## Sc-doped wurtzite GaN with Sc on 33.3% of cation sites, (0001) film at -3% biaxial strain, one quasi-random Ga32Sc16N48 cell
r2SCAN+rVV10 results
mean Bader charge of Ga: 1.65 e
mean Bader charge of Sc: 1.87 e
mean Bader charge of N: -1.72 e

## the intermediate in the aqueous cleavage of the Al-N bond of Al(OH)2(H2O)-NHAl(OH)2(H2O) (a cluster model of AlN) by H3PO4, 3 further explicit waters, etchant at 1 mol/L, a path on which the metal first binds the new group; at this point: with the bond whole and a new group other than water on the metal
B3LYP-D4/C-PCM results
Al-N distance (bond to the leaving group): 1.931 Å

## an SnS-type monolayer of SnSe, at -2% biaxial strain, uniform polarization reversal at fixed lattice
DFT (r2SCAN) results
remark: not checked against measurements
switching barrier: 77.76 meV per 4-atom cell

## TiSi2 (titanium silicide) (Fddd), (100) surface plane, axes: 4.8 × 8.3 × 8.5 Å
RPBE//rev-vdW-DF2 results
remark: not checked against measurements
surface energy: 1.92 J/m2

## substitutional Cl on the Si site 2.3 Å below the Mo/Si-terminated (110) surface of tetragonal MoSi2
BEEF-vdW on rescaled rev-vdW-DF2 geometries results
remark: the same calculation in rev-vdW-DF2 missed its lab check on pure metals
substitution energy (Cl taken from gaseous HCl minus ½ H2, Si returned to solid Si): 3.98 eV
segregation energy (from the like site 4.5 Å deep, negative if this site is favored): -0.26 eV

## β-Si3N4 (P6_3/m), Pt replacing Si (PtSi)
hybrid DFT (HSE06) results
zero phonon line (hole capture at charge -2): 3.22 eV
relaxation energy (hole capture at charge -2): 0.91 eV
mean phonon energy (hole capture at charge -2): 72 meV
lower bound on the Huang Rhys factor (hole capture at charge -2): 12.7
classical barrier to nonradiative capture (hole capture at charge -2): 1.45 eV
emission peak if radiative (hole capture at charge -2): 2.30 eV

## palladium cluster (n = 4) on a bare AlN(10-10) substrate, lowest heaped or upright form
r2SCAN+rVV10 results
shortest Pd-Pd distance within the cluster: 2.50 Å
shortest distance to a surface N atom: 2.15 Å
net Bader charge on the cluster: -0.67 e
net Hirshfeld spin moment on the cluster: 1.7 μB
adhesion energy against the free cluster frozen in this shape (positive if bound): 6.61 eV

## freestanding ZrO2 membrane with (110) faces and 8 cation layers, derived from the polar oIII polymorph (Pca2_1), polar axis c, at -3% biaxial strain, bare
r2SCAN+rVV10 results
remark: the same calculation in HSE06 missed its lab check; it may have no barrier to the lower form; only metastable; the k-mesh can miss a band edge
ionisation energy (from the bulk band edge, face with the higher vacuum level): 6.98 eV
ionisation energy (from the bulk band edge, face with the lower vacuum level): 6.11 eV

## tetragonal (P42/nmc) Hf0.5Zr0.5O2 co-doped with Al on 3.12% and Sc on 3.12% of the cation sites, with compensating vacancies on 1.56% of the O sites, stress-free, one quasi-random Hf15Zr15AlScO63 cell
r2SCAN+rVV10 results
remark: not checked against measurements; the tetragonal cell is distorted, and is tetragonal only on average
Hill bulk modulus: 188 GPa
Hill shear modulus: 59 GPa

## cyclo[CH2CH2CHCHCH] adsorbed on Al-terminated θ-CuAl2(001)
rev-vdW-DF2 results
remark: this method missed its lab check
formation energy (against CH4(g) and H2(g)): 4.03 eV

## a-SiO2 (4.1 OH/nm²), C atom (in a molecule with no bond to the surface; bonded to O and Ru; C-O 1.14 Å, C-Ru 1.93 Å; one of 2 alike) of intact adsorbed tricarbonyl(1,3-cyclohexadiene)ruthenium, coverage 0.69 per nm²
HSE06 ΔSCF on r2SCAN+rVV10 geometries results
remark: its lab check passed, but had no case like this; one small patch, and a learned potential made the glass; the surface is metastable, as it has a lower form
core-level C 1s binding energy (from the vacuum level of the adsorbate-free surface, calibrated to one measured line): 293.17 eV

## IrSi (iridium silicide) (Pnma), 0.2 at.% excess Si
RPBE + dilute-defect thermodynamics results
remark: the same calculation in r2SCAN missed its lab check on diffusion in compounds; the perfect crystal would probably distort at 0 K; a lower path may exist; the crystal distorts easily, so it may depend on the cell; may not be converged with the cell's size
effective activation energy at 300 °C of diffusion by the Ir vacancy, formation plus migration (along c): 2.94 eV
effective activation energy at 300 °C of diffusion by the Si vacancy, formation plus migration (along c): 4.71 eV
effective activation energy at 300 °C of diffusion by the Ir antisite-vacancy pair, formation plus migration (along c): 9.17 eV
effective activation energy at 300 °C of diffusion by the Si antisite-vacancy pair, formation plus migration (along c): 2.87 eV
effective activation energy at 300 °C of diffusion by the divacancy, formation plus migration (along c): 4.65 eV
effective activation energy at 300 °C of diffusion by the Ir interstitial, formation plus migration (along c): 5.36 eV

## the gas-phase dissociative ionization e⁻ + GeMe2(SiH3) → GeMe(SiH3)⁺ + CH3 + 2 e⁻
ωB97M-V//ωB97X-D3(BJ) results
remark: not checked against measurements
thermochemical threshold energy at 0 K: 9.87 eV

## thermal ALD of RuSi on Ru/Si-terminated CsCl-type RuSi(110) from Ru(chd)(CO)3, then SiH3Cl, doses: 10 Pa for 2 s then 100 Pa for 10 s, with 5 s purges, chd: 1,3-cyclohexadiene
a mean-field microkinetic model on r2SCAN+rVV10//rev-vdW-DF2 (worse than guessing on published processes) results
remark: this model missed its lab check; growth from the precursor alone may be false; the model has no sink for the precursor's carbon, so any that stays limits growth; some by-products' volatility is assumed; saturation is unsure, as dense layers rebuild the surface; no growth of RuSi, with solid C favoured; that may be false, as this functional puts deposition too far uphill
net Ru growth per cycle (200 °C): 0.00 atoms/nm²
net Si growth per cycle (200 °C): 0.00 atoms/nm²
net Ru growth per cycle (300 °C): 0.00 atoms/nm²
net Si growth per cycle (300 °C): 0.00 atoms/nm²

## hydroxyl-terminated α-Al2O3(0001) (bridging OH, 15.3 nm⁻²), ordered monolayer of the silanetriol C11H26O3Si (O-H* + R-Si(OH)3 → O-Si(OH)2R* + H2O, R = undecyl), 5.11 molecules per nm², 1 per cell
rev-vdW-DF2 results
remark: this kind of calculation missed its lab check; such tilts were far too large; the silanes aren't cross-linked
tilt of the tails from the surface normal: 10 degrees

## V3Si (Pm-3n), antisite disorder, long-range order parameter 0.75, where 1 is ordered and 0 random
DFT-PBEsol results
density: 5.95 g/cm³
volume change from the perfect crystal with as many sites (uncertain by 0.5 points or more): 0.6 %

## a-InZnO (In:Zn = 1:5), 10 non-hydroxyl O atoms (those within 4 Å of the defect) at interstitial H (charge -1; as a hydroxyl; nearest metals Zn at 2.4 Å, Zn at 2.4 Å, Zn at 2.6 Å, Zn at 2.8 Å and Zn at 2.9 Å)
DFT (r2SCAN) results
remark: not checked against measurements; a learned potential made the glass; it may ionize in a larger cell; metals trap two of the electrons, and in HSE06 such forms are almost never as stable as charge +1; includes a lasting rearrangement of the glass; without the cell's charged background, about 0.2 eV higher per unit of positive charge
mean initial-state O 1s binding-energy shift (relative to the same atoms without the defect): -0.04 eV

## TiAl (P4/mmm), F trapped at a vacancy of Al
PBEsol on rescaled r2SCAN geometries results
remark: not checked against measurements; run without spin, though r2SCAN would give the crystal moments
log10 of the vacancies per host atom needed to trap half of the F (100 °C): -27.2
log10 of the vacancies per host atom needed to trap half of the F (400 °C): -15.3
log10 of the vacancies per host atom needed to trap half of the F (800 °C): -9.8

## MoCp(CO)2(NO) adsorbed on Mo(110)
detailed balance with unit sticking on RPBE//rev-vdW-DF2 results
remark: the same calculation in rev-vdW-DF2 missed its lab check on binding energies; some starts fell apart, so it may be short-lived
log10 of the desorption rate constant in s⁻¹ (200 °C): -16.7
log10 of the desorption rate constant in s⁻¹ (300 °C): -10.2
log10 of the desorption rate constant in s⁻¹ (400 °C): -5.6

## bare (100) face of TiN vs. amorphous SiO2 with 4.1 OH per nm², initial uptake of tricarbonyl(trimethylenemethane)ruthenium after the inhibitor hexafluoroacetylacetone (enol) (100 Pa; a layer with a one-molecule gap in each cell wherever it stays), precursor at 10 Pa
transition-state theory on r2SCAN+rVV10 (no better than guessing on published processes) results
remark: this method missed its lab check on sticking probabilities; first steps on ideal surfaces, not a film's selectivity; one patch of a glass that a learned potential made; the limits are for a further step that takes 1 s or no time; the reference surface relaxed to a lower form; the slab has a lower form; this approach missed its lab check on selectivity; uptake on TiN(100) is rough
lower limit of log10 of the uptake rate on TiN(100) over that on SiO2 (150 °C): -13.5
lower limit of log10 of the uptake rate on TiN(100) over that on SiO2 (250 °C): -13.2
lower limit of log10 of the uptake rate on TiN(100) over that on SiO2 (350 °C): -13.0
upper limit of log10 of the uptake rate on TiN(100) over that on SiO2 (150 °C): -5.8
upper limit of log10 of the uptake rate on TiN(100) over that on SiO2 (250 °C): -3.4
upper limit of log10 of the uptake rate on TiN(100) over that on SiO2 (350 °C): -0.9

## clean Ge(001)-2×1, reaction S (adatom) + Ge (top layer) → S (top layer) + Ge (adatom) (incorporation of an adatom), 2.56 nm² cell
r2SCAN+rVV10 results
mean length of the S atom's bonds to the host (as an adatom): 2.27 Å
mean length of the S atom's bonds to the host (in the top layer): 2.44 Å

## electron-impact ion-pair formation from gas-phase RhF2(NH2) giving RhF(NH2)⁺ and F⁻
PBE0-D3(BJ)//ωB97X-D3(BJ) results
remark: not checked against measurements; a ground state's spin is unsure
thermochemical threshold energy at 0 K: 9.24 eV

## WOS + O⁻ channel of DEA to gaseous WO2S
ωB97M-V//ωB97X-D3(BJ) results
remark: not checked against measurements; a ground state's spin is unsure; spin-contaminated
thermochemical threshold energy at 0 K: 4.78 eV

## InGaZnO4 in a low-density amorphous state at 5.24 g/cm³, O atom (bonded to 1 In, 1 Ga and 1 Zn; 2.76 Å from the defect) at interstitial H (charge -1; as a hydroxyl; nearest metals Zn at 2.5 Å, Ga at 2.5 Å, In at 2.6 Å, In at 2.7 Å and Zn at 3.0 Å)
DFT (r2SCAN) results
remark: such values missed their lab check; a learned potential made the glass; metals trap two of the electrons, and in HSE06 such forms are almost never as stable as charge +1; includes a lasting rearrangement of the glass; the sign means little, as η is near 1
quadrupole coupling C_Q of ¹⁷O: -5.91 MHz
field-gradient asymmetry η: 0.92